Calculated properties

ordered Hf₀.₈Ti₀.₂C(100) surface (space group No. 87), 7.2 Å thick layer by DFT (PBEsol) => electronic density of states near the Fermi level (within about 0.2 eV) 0.125 states/eV per atom
NbTe₅ (space group No. 63), 2D sheet, 2-layer-thick film by SCAN+rVV10 => electronic density of states near the Fermi level (within about 0.2 eV) 0.412 states/eV per atom
La₃Ga₂Ge₄, film, in (001) orientation,, ~8 Å thick, indexed on the ordered crystal's axes, outermost Ga replaced by In by optB88-vdW => electronic density of states near the Fermi level (within about 0.2 eV) 0.466 states/eV per atom
Pd₃In(0001) surface (space group No. 194), 9.1 Å thick layer by r2SCAN+SOC (remark: doubtful) => electronic density of states near the Fermi level (within about 0.2 eV) 0.851 states/eV per atom
orthorhombic CaNbO₃(001) surface, 5.5 Å thick layer by mBEEF => electronic density of states near the Fermi level (within about 0.2 eV) 0.379 states/eV per atom
SrAgIn2Sn (space group I4mm), (100) surface, 4.6 Å film by BEEF-vdW => electronic density of states near the Fermi level (within about 0.2 eV) 0.583 states/eV per atom
BaCuTeO6 (space group P312), (11-20) surface, 10.3 Å film by DFT (PBEsol) => electronic density of states near the Fermi level (within about 0.2 eV) 0.719 states/eV per atom
InSn₂Sb(110) surface (space group No. 122), 7.0 Å thick layer by mBEEF => electronic density of states near the Fermi level (within about 0.2 eV) 0.221 states/eV per atom